At the GGA-PBE level, an atomically thin sheet of ordered W0.5Mo0.5Se1.5Te0.5 (uniaxially strained in-plane by -0.75%, normal to a shortest lattice vector) shows a hole mass (harmonic mean over directions) of 0.579 m_e, an energy relative to the unstrained cell of 0.664 meV/atom and a uniaxial stress, positive in tension of -0.772 N/m.
According to LDA, monoclinic GeSi5 in C2/m, #12 (remark: doubtful: the gap is so narrow that the bands may be inverted) has a hole mass (harmonic mean over directions) of 0.225 m_e.
According to optB88-vdW, orthorhombic MgCrO4 (magnesium chromate) in Cmcm, #63 (uniaxial [001] strain of +1%) has a hole mass (harmonic mean over directions) of 2.048 m_e.
At the vdW-DF2 level, trigonal ordered Ga0.5Al0.5N in P3m1, #156 shows a hole mass (harmonic mean over directions) of 0.672 m_e.
At the LDA level, monoclinic B3PAsSb in Cm, #8 shows a hole mass (harmonic mean over directions) of 0.256 m_e.
According to GGA-PBE, hexagonal GaHfN2F in P-6m2, #187 has a hole mass (harmonic mean over directions) of 0.262 m_e.
According to r²SCAN, monoclinic ordered YSc0.5In1.5N3 in C2, #5 (uniaxial [001] strain of +2.4%) (remark: doubtful) has a hole mass (harmonic mean over directions) of 0.826 m_e.
According to RPBE, monoclinic Hf3GeSi2N8 in Pm, #6 (remark: doubtful) has a hole mass (harmonic mean over directions) of 2.095 m_e.
According to r²SCAN, monoclinic ordered Zn0.5Cd0.5WO4 in P2, #3 (uniaxial [100] strain of -0.8%) (remark: doubtful) has a hole mass (harmonic mean over directions) of 1.115 m_e.
At the PBE+D3(BJ) level, monoclinic ordered GaSe0.875S0.125 in Cm, #8 shows a hole mass (harmonic mean over directions) of 0.237 m_e.
According to LAK, orthorhombic ordered In0.8Ga0.2P in Imm2, #44 (uniaxial [001] strain of -3.6%) has a hole mass (harmonic mean over directions) of 0.249 m_e.
According to r²SCAN, antifluorite potassium selenide in Fm-3m, #225 ((001) in-plane biaxial strain of +3%, no out-of-plane cell relaxation) (remark: doubtful) has a hole mass (harmonic mean over directions) of 3.261 m_e.
According to r²SCAN, trigonal ordered PbS0.5Se0.25Te0.25 in P3m1, #156 has a hole mass (harmonic mean over directions) of 0.428 m_e.
At the GGA-PBEsol level, cubic LiI (lithium iodide) in Fm-3m, #225 shows a hole mass (harmonic mean over directions) of 0.760 m_e.
At the WC level, triclinic BiSbAs2O10 in P-1, #2 (biaxial ε∥ = -1%, (100) plane) (remark: doubtful) shows a hole mass (harmonic mean over directions) of 3.810 m_e.
At the PBE+D3 level, rhombohedral ordered ZnS0.5Se0.5 in R3m, #160 shows a hole mass (harmonic mean over directions) of 0.294 m_e.
At the GGA-PBE level, Pb3Cd2S3Se2 in R3m shows a hole mass (harmonic mean over directions) of 0.346 m_e.
At the rev-vdW-DF2 level, monoclinic Li2P3 in C2/m, #12 shows a hole mass (harmonic mean over directions) of 0.776 m_e.
At the GGA-PBE level, MgZnB4C4 in P2/m shows a hole mass (harmonic mean over directions) of 0.867 m_e.
According to r²SCAN+D3(BJ)-ATM, AuScF4 in Cmmm (remark: doubtful) has a hole mass (harmonic mean over directions) of 2.325 m_e.
At the LDA level, rhombohedral Zn3Ga2O6 in R3m, #160 (+4.5% [11-20]/[1-100] shear strain) shows a hole mass (harmonic mean over directions) of 0.868 m_e.
According to GLLB-SC, orthorhombic ordered Ti0.5Hf0.5O2 in Cmmm, #65 ((001) in-plane biaxial strain of +1.6%, no out-of-plane cell relaxation) has a hole mass (harmonic mean over directions) of 2.643 m_e.
According to revTPSS, Sc5InAlN7 in Cm has a hole mass (harmonic mean over directions) of 0.559 m_e.
According to optB88-vdW, monoclinic ordered MoS1.5Se0.5 in P21/m, #11 has a hole mass (harmonic mean over directions) of 0.770 m_e.